Ru(acac)2(CO)2 adsorbed on Al-terminated RuAl(100) precovered with 11.2 H per nm², 1.61 nm² cell, acac: acetylacetonate
functional: rev-vdW-DF2
adsorbate net charge from Bader charge analysis: -3.36 e
work-function difference between the surface with and without the adsorbate: -0.53 eV
ω_max of the adsorbate (harmonic): 3079 cm-1